DFT results

Task: estimate the r2SCAN+rVV10 result for the ligand transfer F* + SiCl2(CH3)2 → Cl* + SiFCl(CH3)2, which hands Cl to a top Ga atom (originally bonded to 6 F) on sixfold-coordinated site on GaF₃(011̄2) (A = 2.01 nm² per surface cell).
Answer: ZPE correction to E_ads before reaction 0.04 eV and zero-point energy correction to the reaction energy, from separated reactants to separated products 0.00 eV

Q: What does r2SCAN+rVV10 give for the etch step I(g) → I (on its neighbour Ge), with the surface's Ge-Ge (the named bond) parted, and Ge-H formed (the first reaction of I• near the Ge-Ge dimer bond of (*Ge)2(*GeH)GeI) on Ge(100)-(2×1), with one H on each dimer atom (1.28 nm² cell) (remark: the radical is already chemically bound; without the halogen atom's spin-orbit coupling)?
A: The ZPE correction to E_ads before reaction is 0.01 eV.

Q: What does r2SCAN+rVV10 give for the etch step COF2(g) → COF (on 1 Si) + F (on 1 Si) (COF2 breaking its C-F bond) on bare Si(111), with adatoms and rest atoms (2×2) (1.54 nm² cell)?
A: The ZPE correction to E_ads before reaction is 0.01 eV and the zero-point energy correction to the reaction energy, from separated reactants to product is -0.01 eV.

Q: What does r2SCAN+rVV10 give for the reaction N-Zr(NH2)(NMe2)2* + NH3 → N-Zr(NH2)2(NMe2)* + HNMe2 (co-reactant's ligand exchange; following N-H* + Zr(NMe2)4 → N-Zr(NMe2)3* + HNMe2 and then N-Zr(NMe2)3* + NH3 → N-Zr(NH2)(NMe2)2* + HNMe2; the grafted Zr is bonded to one NH and one NH2 of the surface) on β-Si₃N₄(0001) functionalized with 6.0 NH₂ and 6.0 NH per square nanometer (lateral cell size 1.50 nm²) (remark: includes a rearrangement of the surface)?
A: The change in zero-point energy upon adsorption, before any reaction is 0.11 eV.

Q: What does r2SCAN+rVV10 give for the etch step (*GeH)(*Si)2Si(OH) + HBr(g) → (*GeH)(*Si)SiBr(OH) + *SiH (HBr breaking the Si-Si back bond) on Si₀.₅Ge₀.₅(100) in which every dimer has its Si capped by OH and its Ge by H, on alternate sides of the row (initial Si coordination: O at 1.66, Si at 2.35, Si at 2.37, Ge at 2.47 Å, lateral cell area 1.22 nm²) (remark: one random arrangement of the alloy)?
A: The ZPE correction to E_ads before reaction is 0.05 eV.

Q: What does r2SCAN+rVV10 give for the ligand transfer O* + MoF6 → O-MoF5* + F*, which hands F to a top Sn atom (originally bonded to 5 O) on adsorbate-free rutile-type SnO₂(110) (A = 1.29 nm² per surface cell) (remark: sensitive to the slab's thickness)?
A: The ZPE correction to E_ads before reaction is 0.06 eV and the zero-point energy correction to the reaction energy, from separated reactants to product is 0.02 eV.

Task: estimate the r2SCAN+rVV10 result for the ligand transfer F* + SiH4 → H* + SiH3F, which hands H to a top Li atom (originally bonded to 5 F) on (100)-oriented LiF surface (A = 1.18 nm² per surface cell).
Answer: ZPE correction to E_ads before reaction 0.05 eV

Task: estimate the r2SCAN+rVV10 result for the etch step CH3F(g) → CH3 (on 1 Au) + F (on 2 Au) (CH3F breaking its C-F bond) on clean Au(111) surface (A = 1.16 nm² per surface cell).
Answer: ZPE correction to E_ads before reaction 0.01 eV and zero-point energy correction to the reaction energy, from separated reactants to product -0.07 eV